Simulation summary

- gaseous OsO3F⁻, singlet, anion of: fluorotrioxoosmium: ωB97X-D3(BJ) largest O–Os–O bond angle 136 deg